{"compound": "Y2TeS2", "space_group": "P-3m1, No. 164", "method": "r2SCAN+rVV10", "aa component of the lattice thermal conductivity tensor at room temperature (BTE with r2SCAN force constants) [W/mK]": 3.10, "κ_ph(300 K) parallel to b from the Peierls–Boltzmann equation at the r²SCAN level [W/mK]": 3.10, "lattice thermal conductivity along [001] at room temperature obtained by solving the BTE with r2SCAN force constants [W/mK]": 3.80, "MFP below which phonons contribute 50% of κ_lat at room temperature (r²SCAN, BTE) [nm]": 19.7, "average lattice thermal conductivity κ_L at room temperature without isotope scattering (Boltzmann transport equation, r2SCAN) [W/mK]": 3.37, "4-phonon to total scattering rate ratio for heat-carrying modes (phonon BTE, r2SCAN, 300 K) [%]": 8.0}
{"compound": "CaGe2O5", "space_group": "P-1", "expt.": "CaGe2O5 (phase not stated): density = 4.86 g/cm³", "method": "HSE06", "computed smallest valence-to-conduction band separation at the same k-point [eV]": 4.64, "computed energy gap including spin-orbit interaction [eV]": 4.61, "density [g/cc]": 4.82, "ΔE vs. competing phases [meV per atom]": 3}
{"compound": "CaLaMnNbO6", "space_group": "P21, No. 4", "method": "r2SCAN", "computed bandgap [eV]": 1.9}
{"compound": "CdGa4Sb4Se", "space_group": "R3m, No. 160", "method": "r2SCAN+rVV10", "phonon thermal conductivity κ_ph in the direction where it is highest, from the Boltzmann equation with r2SCAN at room temperature [W/mK]": 12.83}
{"compound": "Y5SnTe4", "space_group": "I4/m, No. 87", "method": "r2SCAN, intrinsic part, bands filled at 300 K", "r²SCAN intrinsic SHC for a spin current polarized along its flow direction [ħ/e S/cm]": 7, "intrinsic spin Hall conductivity calculated with r²SCAN [ħ/e S/cm]": -65}
{"compound": "In3AsSe3", "space_group": "R3m, No. 160", "method": "r2SCAN+rVV10", "E_f [eV atom⁻¹]": -0.2}
{"compound": "MnNi7", "space_group": "Fm-3m, No. 225", "method": "r2SCAN", "G [GPa]": 104, "Young's modulus of elasticity [GPa]": 266}
{"compound": "Li4YP2", "space_group": "R-3m", "method": "anisotropic Eliashberg theory in r2SCAN", "anisotropic Eliashberg T_c (r2SCAN, with any spin-orbit correction) [K]": 0.0}
{"compound": "MgSi23", "space_group": "Pm-3n, No. 223", "method": "r2SCAN", "G [GPa]": 50, "Young's modulus of elasticity [GPa]": 124}
{"compound": "CuPtF6", "space_group": "P-1, No. 2", "method": "r2SCAN", "remark": "the magnetic order is undecided", "largest site-resolved magnetic moment [Bohr magnetons]": 0.77, "spontaneous magnetization [T]": 0.12, "energy gain of the FM state over the most stable alternative spin configuration [meV per magnetic atom]": 1}
{"compound": "Mg4ZnSe5", "space_group": "Cmc21, No. 36", "method": "r2SCAN", "computed smallest valence-to-conduction band separation at the same k-point [eV]": 3.03}
{"compound": "terbium sesquiselenide", "space_group": "Pnma, No. 62", "method": "HSE06", "BTE-calculated a-axis lattice thermal conductivity κ_L at room temperature at the HSE06 level [W/mK]": 1.80, "b-axis lattice thermal conductivity at room temperature (HSE06, phonon BTE) [W/mK]": 2.80, "HSE06 lattice thermal conductivity κ_lat in the c direction at room temperature from the phonon Boltzmann equation [W/mK]": 1.88, "MFP below which phonons contribute 50% of κ_lat at room temperature (HSE06, BTE) [nm]": 15.4, "isotropic average of κ_l at room temperature in the absence of isotopic disorder (HSE06 Boltzmann transport calculation) [W/mK]": 2.18, "proportion of heat-carrying phonon scattering due to 4-phonon interactions at room temperature (Peierls-Boltzmann equation, HSE06 hybrid functional) [%]": 6.6}
{"compound": "YAl3N4(31-3) slab", "space_group": "Cm, No. 8", "method": "r2SCAN", "γ_surf [J/m²]": 1.3}
{"compound": "AlMoO4", "space_group": "Cmmm, No. 65", "method": "Boltzmann equation in r2SCAN+U", "remark": "without scattering by spins", "r2SCAN+U Boltzmann-transport phonon thermal conductivity anisotropy factor (highest/lowest direction) at room temperature": 1.31, "κ_lat along the lowest-conductivity axis (T = 300 K, BTE, r²SCAN+U) [W/mK]": 18.24, "average lattice thermal conductivity at room temperature (r2SCAN+U) [W/mK]": 21.8}
{"compound": "BaSr2Sn3O9", "space_group": "C2, No. 5", "method": "r2SCAN+rVV10", "E_f [eV atom⁻¹]": -2.6}
{"compound": "Cs2K2Cd3O5", "space_group": "P-1, No. 2", "method": "r2SCAN", "phonon thermal conductivity κ_ph in the direction where it is highest, from the Boltzmann equation with r2SCAN at room temperature [W/mK]": 1.01}